Computed values

At the DFT-r2SCAN level, an In atom (bonded to 6 O; 3.47 Å from the defect) at interstitial H (charge -1; as a hydroxyl; nearest metals In at 2.6 Å, Ga at 2.6 Å, In at 2.8 Å, In at 2.8 Å and In at 3.1 Å) in non-crystalline In-Ga oxide of metal composition In:Ga = 3:1 (remark: such values missed their lab check, which had only other elements; a learned potential made the glass; it may ionize in a larger cell; metals trap two of the electrons, and in HSE06 such forms are almost never as stable as charge +1; includes a lasting rearrangement of the glass) shows a C_Q (e²qQ/h) of ¹¹⁵In of 215 MHz and a quadrupolar asymmetry parameter ηQ of 0.83. According to r2SCAN + T-matrix and Boltzmann transport, the point defect P_In in ZnInGaO4 (R3m) (ordered approximant, 1e20 defects/cc, each with charge +2, excl. free-carrier scattering, directional avg.) (remark: this method missed its lab check on dopants that give free carriers; the defect's scattering is probably a little low; the real, disordered material conducts heat much less well; probably a little high, from the phonon mesh) has a lattice thermal conductivity reduction at 300 K of 19 % and an additional thermal resistivity at 300 K of 9.4 m K/kW.